YMg₅Ag₆ (space group P2/m, #10) / r²SCAN / states at the Fermi level: 0.36 per eV per atom
AgRh₅S₈ (space group F-43m, #216) / r²SCAN / states at the Fermi level: 0.40 per eV per atom
Ce2Ni7-type La₂Ni₇ / r²SCAN / states at the Fermi level: 0.68 per eV per atom
MgPd₆In (space group P-6m2, #187) / r²SCAN / states at the Fermi level: 0.85 per eV per atom
VGaAl (space group Cmmm, #65) / r²SCAN / states at the Fermi level: 0.32 per eV per atom
Ta₅Nb₂Pt (space group C2/m, #12) / r²SCAN / states at the Fermi level: 0.77 per eV per atom
Sr₄IrAu (space group P4/mmm, #123) / r²SCAN / states at the Fermi level: 0.14 per eV per atom
NbFeNi (space group Imma) / r²SCAN / states at the Fermi level: 1.27 per eV per atom